harmonic transition-state theory on optB88-vdW//rev-vdW-DF2 predicts that the reaction Ru(CH3NC(CH2)NCH3)(Me-amd)(CO)2* → Ru(Me-amd)(CO)2* + CH3NC(CH2)NCH3* on Ru(10-11) (Me-amd: N,N'-dimethylacetamidinate) (remark: the same calculation in rev-vdW-DF2 missed its lab check on barriers) has a lg(k_fwd/s⁻¹) at 200 °C of 7.4, a lg(k_fwd/s⁻¹) at 300 °C of 8.4, a lg(k_fwd/s⁻¹) at 400 °C of 9.2 and a log₁₀(k_−1/s⁻¹), reverse step, per site with θ = 1 for each reacting adsorbate, T = 300 °C of -0.6.
harmonic transition-state theory on rev-vdW-DF2 predicts that the splitting of an adsorbed N₂H₄ molecule into 2 NH₂ adspecies on Mo(110) (remark: this method missed its lab check on barriers) has a lg(k_fwd/s⁻¹) at 200 °C of 11.2, a lg(k_fwd/s⁻¹) at 300 °C of 11.6, a lg(k_fwd/s⁻¹) at 400 °C of 11.9, a log₁₀(k_−1/s⁻¹), reverse step, per site with θ = 1 for each reacting adsorbate, T = 300 °C of -12.5 and a log10 of the reaction probability per gas-surface collision at 300 °C of 0.0.
harmonic transition-state theory on rev-vdW-DF2 gives hydrogen abstraction from NH₃* by hfac* yielding NH₂* and Hhfac* on the (211) face of rhodium (Hhfac: hexafluoroacetylacetone (enol), hfac: hexafluoroacetylacetonate) (remark: this method missed its lab check on barriers; a lower minimum lies just before the saddle) a 200 °C forward rate constant per site at unit coverages, log10(k/s⁻¹) of 2.7, a 300 °C forward rate constant per site at unit coverages, log10(k/s⁻¹) of 4.2 and a 400 °C forward rate constant per site at unit coverages, log10(k/s⁻¹) of 5.3.
harmonic transition-state theory on rev-vdW-DF2 gives CCHO* + O* → CCO* + OH* on Ir(211) (remark: this method missed its lab check on barriers) a 200 °C forward rate constant per site at unit coverages, log10(k/s⁻¹) of -2.3, a 300 °C forward rate constant per site at unit coverages, log10(k/s⁻¹) of 0.5, a 400 °C forward rate constant per site at unit coverages, log10(k/s⁻¹) of 2.5 and a log₁₀(k_−1/s⁻¹), reverse step, per site with θ = 1 for each reacting adsorbate, T = 300 °C of 0.4.
harmonic transition-state theory on RPBE//rev-vdW-DF2 gives *MoNF₃ + *H → *MoNF₂ + *HF over Mo/N-terminated β-phase Mo₂N(001) a 200 °C forward rate constant per site at unit coverages, log10(k/s⁻¹) of -8.6, a 300 °C forward rate constant per site at unit coverages, log10(k/s⁻¹) of -4.7, a 400 °C forward rate constant per site at unit coverages, log10(k/s⁻¹) of -1.9 and a log₁₀(k_−1/s⁻¹), reverse step, per site with θ = 1 for each reacting adsorbate, T = 300 °C of 10.1.